First-principles data

HISS + transition-state theory with r2SCAN prefactors run on interstitial F in amorphous InGaZnO4, mean over sites (remark: a learned potential made the glass; not checked against measurements; a lower hop is often missed; one hop doesn't show how mobile it is) finished: lg of the lowest-barrier F migration-hop rate in s⁻¹, charge -1, at 100 °C = -2.9, lg of the lowest-barrier F migration-hop rate in s⁻¹, charge -1, at 250 °C = 1.6, lg of the lowest-barrier F migration-hop rate in s⁻¹, charge -1, at 400 °C = 4.0
HSE06 (relaxed in HSE06) + transition-state theory with r2SCAN prefactors run on oxygen interstitial (O_i) in a-In-Ga-Zn-O with In:Ga:Zn = 1:3:2, mean across sites (remark: a learned potential made the glass; not checked against measurements; it may sooner change its charge at some sites; a lower hop is often missed) finished: log10(rate/s⁻¹) of the lowest-barrier onward hop of the spare oxide ion, q = -2, T = 100 °C = 0.3, log10(rate/s⁻¹) of the lowest-barrier onward hop of the spare oxide ion, q = -2, T = 250 °C = 3.9, log10(rate/s⁻¹) of the lowest-barrier onward hop of the spare oxide ion, q = -2, T = 400 °C = 5.9
HSE06 (relaxed in HSE06) + transition-state theory with r2SCAN prefactors run on H interstitial in amorphous In-Nb-O (In:Nb = 5:1), mean across sites (remark: a learned potential made the glass; not checked against measurements; only 4 of 12 sites gave a value; in r2SCAN it would probably ionise first at some sites) finished: log10 rate constant (s⁻¹) at 100 °C for transfer of H from metal to oxygen forming OH, lowest-barrier path, charge state -1 = 1.5, log10 rate constant (s⁻¹) at 250 °C for transfer of H from metal to oxygen forming OH, lowest-barrier path, charge state -1 = 4.9, log10 rate constant (s⁻¹) at 400 °C for transfer of H from metal to oxygen forming OH, lowest-barrier path, charge state -1 = 6.8
r2SCAN + transition-state theory run on chlorine interstitial (Cl_i) in a-In-Ga-Zn-O with In:Ga:Zn = 5:1:6, mean across sites (remark: a learned potential made the glass; not checked against measurements; a lower hop is often missed; one hop doesn't show how mobile it is) finished: lg of the lowest-barrier Cl migration-hop rate in s⁻¹, charge -1, at 100 °C = -8.0, lg of the lowest-barrier Cl migration-hop rate in s⁻¹, charge -1, at 250 °C = -1.9, lg of the lowest-barrier Cl migration-hop rate in s⁻¹, charge -1, at 400 °C = 1.4
r2SCAN + transition-state theory run on substitutional hydrogen on an oxygen site, H_O, in amorphous gallium tin zinc oxide (Ga:Sn:Zn = 1:2:4), mean across sites (remark: a learned potential made the glass; not checked against measurements) finished: order of magnitude (log10) of the per-second rate of the lowest-barrier H hop among the metals at 100 °C, charge state +1 = -6.7, order of magnitude (log10) of the per-second rate of the lowest-barrier H hop among the metals at 250 °C, charge state +1 = -1.0, order of magnitude (log10) of the per-second rate of the lowest-barrier H hop among the metals at 400 °C, charge state +1 = 2.2
HSE06 (relaxed in HSE06) + transition-state theory with r2SCAN prefactors run on interstitial H in amorphous In-Ga-Sn-Zn oxide (In:Ga:Sn:Zn = 2:1:1:2), mean over sites (remark: a learned potential made the glass; not checked against measurements) finished: log10 k_hop(100 °C) in s⁻¹, minimum-Ea H⁺ transfer to a neighbouring O, defect charge +1 = 4.2, log10 k_hop(250 °C) in s⁻¹, minimum-Ea H⁺ transfer to a neighbouring O, defect charge +1 = 6.7, log10 k_hop(400 °C) in s⁻¹, minimum-Ea H⁺ transfer to a neighbouring O, defect charge +1 = 8.2
HISS + transition-state theory with r2SCAN prefactors run on an interstitial N2 molecule in amorphous In-Ga-Zn oxide (In:Ga:Zn = 1:1:4), mean over sites beside voids (remark: a learned potential made the glass; not checked against measurements; a lower hop is often missed; one hop doesn't show how mobile it is) finished: log10 of the lowest-barrier hop rate per second for N2 migration, charge 0, at 100 °C = -11.7, log10 of the lowest-barrier hop rate per second for N2 migration, charge 0, at 250 °C = -4.8, log10 of the lowest-barrier hop rate per second for N2 migration, charge 0, at 400 °C = -0.9
r2SCAN + transition-state theory run on interstitial Cl in amorphous In-Zn oxide (In:Zn = 5:1), mean over sites (remark: a learned potential made the glass; not checked against measurements; a lower hop is often missed; one hop doesn't show how mobile it is) finished: lg of the lowest-barrier Cl migration-hop rate in s⁻¹, charge -1, at 100 °C = -4.4, lg of the lowest-barrier Cl migration-hop rate in s⁻¹, charge -1, at 250 °C = 0.5, lg of the lowest-barrier Cl migration-hop rate in s⁻¹, charge -1, at 400 °C = 3.3
HISS + transition-state theory with r2SCAN prefactors run on (N2)_i in a-InZnO (In:Zn = 1:2), averaged over sites neighbouring voids (remark: a learned potential made the glass; not checked against measurements; a lower hop is often missed; one hop doesn't show how mobile it is) finished: log10 of the lowest-barrier hop rate per second for N2 migration, charge 0, at 100 °C = -10.7, log10 of the lowest-barrier hop rate per second for N2 migration, charge 0, at 250 °C = -3.9, log10 of the lowest-barrier hop rate per second for N2 migration, charge 0, at 400 °C = -0.1
r2SCAN + transition-state theory run on oxygen vacancy in amorphous gallium–tin oxide (Ga:Sn atomic ratio 1:1), mean across sites (remark: a learned potential made the glass; not checked against measurements) finished: log10(rate/s⁻¹) at T = 100 °C, vacancy migration by the lowest-barrier single hop, charge +2 = 3.1, log10(rate/s⁻¹) at T = 250 °C, vacancy migration by the lowest-barrier single hop, charge +2 = 5.9, log10(rate/s⁻¹) at T = 400 °C, vacancy migration by the lowest-barrier single hop, charge +2 = 7.4
HISS + transition-state theory with r2SCAN prefactors run on oxygen interstitial (O_i) in a-In-Ga-Zn-O with In:Ga:Zn = 2:3:1, mean across sites (remark: a learned potential made the glass; not checked against measurements; it may sooner change its charge at most sites; a lower hop is often missed) finished: log10(rate/s⁻¹) of O-O bond migration to a new O pair, lowest barrier, q = 0, T = 100 °C = -10.6, log10(rate/s⁻¹) of O-O bond migration to a new O pair, lowest barrier, q = 0, T = 250 °C = -3.9, log10(rate/s⁻¹) of O-O bond migration to a new O pair, lowest barrier, q = 0, T = 400 °C = -0.1
HISS + transition-state theory with r2SCAN prefactors run on oxygen vacancy in amorphous indium–gallium oxide (In:Ga atomic ratio 1:2), mean across sites (remark: a learned potential made the glass; not checked against measurements; leaves out hops that are too fast for the theory, which lowers the mean) finished: log10(rate/s⁻¹) at T = 100 °C, vacancy migration by the lowest-barrier single hop, charge +2 = 1.4, log10(rate/s⁻¹) at T = 250 °C, vacancy migration by the lowest-barrier single hop, charge +2 = 4.5, log10(rate/s⁻¹) at T = 400 °C, vacancy migration by the lowest-barrier single hop, charge +2 = 6.4
HISS + transition-state theory with r2SCAN prefactors run on O interstitial in amorphous In-Ga-O (In:Ga = 1:5), mean across sites (remark: a learned potential made the glass; not checked against measurements; it may sooner change its charge at most sites; a lower hop is often missed) finished: log10(rate/s⁻¹) of O-O bond migration to a new O pair, lowest barrier, q = 0, T = 100 °C = -10.3, log10(rate/s⁻¹) of O-O bond migration to a new O pair, lowest barrier, q = 0, T = 250 °C = -3.5, log10(rate/s⁻¹) of O-O bond migration to a new O pair, lowest barrier, q = 0, T = 400 °C = 0.2
DD-PBE0 + transition-state theory with r2SCAN prefactors run on O vacancy in amorphous In2O3 (in cells of 150 atoms), mean across sites (remark: a learned potential made the glass; not checked against measurements; leaves out hops that are too fast for the theory, which lowers the mean) finished: log10(rate/s⁻¹) at T = 100 °C, vacancy migration by the lowest-barrier single hop, charge +2 = 4.0, log10(rate/s⁻¹) at T = 250 °C, vacancy migration by the lowest-barrier single hop, charge +2 = 6.6, log10(rate/s⁻¹) at T = 400 °C, vacancy migration by the lowest-barrier single hop, charge +2 = 8.0
HSE06 (relaxed in HSE06) + transition-state theory with r2SCAN prefactors run on substitutional hydrogen on an oxygen site, H_O, in amorphous indium gallium magnesium oxide (In:Ga:Mg = 1:1:1), mean across sites (remark: a learned potential made the glass; not checked against measurements) finished: log10 rate constant (s⁻¹) at 100 °C for transfer of H from metal to oxygen forming OH, lowest-barrier path, charge state +1 = -0.6, log10 rate constant (s⁻¹) at 250 °C for transfer of H from metal to oxygen forming OH, lowest-barrier path, charge state +1 = 3.3, log10 rate constant (s⁻¹) at 400 °C for transfer of H from metal to oxygen forming OH, lowest-barrier path, charge state +1 = 5.6
HISS + transition-state theory with r2SCAN prefactors run on O interstitial in amorphous In-Ga-O (In:Ga = 2:1), mean across sites (remark: a learned potential made the glass; not checked against measurements; it may sooner change its charge at some sites; a lower hop is often missed) finished: log10(rate/s⁻¹) of the lowest-barrier onward hop of the spare oxide ion, q = -2, T = 100 °C = 0.4, log10(rate/s⁻¹) of the lowest-barrier onward hop of the spare oxide ion, q = -2, T = 250 °C = 4.1, log10(rate/s⁻¹) of the lowest-barrier onward hop of the spare oxide ion, q = -2, T = 400 °C = 6.1
HSE06 + transition-state theory with r2SCAN prefactors run on substitutional hydrogen on an oxygen site, H_O, in amorphous indium tin zinc oxide (In:Sn:Zn = 4:1:1), mean across sites (remark: a learned potential made the glass; not checked against measurements; in r2SCAN it would probably ionise first at some sites) finished: order of magnitude (log10) of the per-second rate of the lowest-barrier H hop among the metals at 100 °C, charge state +1 = -6.9, order of magnitude (log10) of the per-second rate of the lowest-barrier H hop among the metals at 250 °C, charge state +1 = -1.1, order of magnitude (log10) of the per-second rate of the lowest-barrier H hop among the metals at 400 °C, charge state +1 = 2.0
r2SCAN + transition-state theory run on a-Ga2O3 with interstitial F, mean across sites (remark: a learned potential made the glass; not checked against measurements; a lower hop is often missed; one hop doesn't show how mobile it is) finished: lg of the lowest-barrier F migration-hop rate in s⁻¹, charge -1, at 100 °C = -0.8, lg of the lowest-barrier F migration-hop rate in s⁻¹, charge -1, at 250 °C = 3.1, lg of the lowest-barrier F migration-hop rate in s⁻¹, charge -1, at 400 °C = 5.3
HISS + transition-state theory with r2SCAN prefactors run on an O vacancy holding one H in amorphous In-W oxide (In:W = 5:1), mean over sites (remark: a learned potential made the glass; not checked against measurements; in r2SCAN it would probably ionise first at some sites) finished: log10 rate constant (s⁻¹) at 100 °C for transfer of H from metal to oxygen forming OH, lowest-barrier path, charge state +1 = -4.0, log10 rate constant (s⁻¹) at 250 °C for transfer of H from metal to oxygen forming OH, lowest-barrier path, charge state +1 = 0.9, log10 rate constant (s⁻¹) at 400 °C for transfer of H from metal to oxygen forming OH, lowest-barrier path, charge state +1 = 3.6